Calculated properties

h-boron nitride, Be-for-B substitution (BeB), at the measured lattice, charge 0, spin 1/2, about C2v symmetry, nucleus: N with 2 B at 1.41 Å and 1 Be at 1.54 Å, 2.69 Å from the atom with the most spin, mean of 2 alike
functional: HSE
principal ¹⁴N hyperfine value (smallest in size): -0.87 MHz
principal ¹⁴N hyperfine value (middle in size): -1.19 MHz
principal ¹⁴N hyperfine value (largest in size): 7.10 MHz
core-polarization part of the isotropic ¹⁴N hyperfine coupling: -2.75 MHz

aluminum nitride (AlN), Ti–Zr complex (TiAl–ZrAl), charge +1, spin 1/2, about Cs symmetry, nucleus: N with 3 Al at 1.88 to 1.93 Å, 1 Ti at 2.05 Å and 1 Zr at 2.87 Å, 2.05 Å from the atom with the most spin
functional: HSE
principal ¹⁴N hyperfine value (smallest in size): 1.22 MHz
principal ¹⁴N hyperfine value (middle in size): -4.32 MHz
principal ¹⁴N hyperfine value (largest in size): -4.47 MHz
core-polarization part of the isotropic ¹⁴N hyperfine coupling: -0.90 MHz

gallium(III) nitride (GaN), Ta-for-Ga substitution (TaGa), charge +1, spin 1/2, about Cs symmetry, nucleus: N with 3 Ga at 1.97 to 1.98 Å and 1 Ta at 2.02 Å, 2.02 Å from the atom with the most spin
functional: HSE
principal ¹⁴N hyperfine value (smallest in size): 0.05 MHz
principal ¹⁴N hyperfine value (middle in size): -4.89 MHz
principal ¹⁴N hyperfine value (largest in size): -4.96 MHz
core-polarization part of the isotropic ¹⁴N hyperfine coupling: -0.29 MHz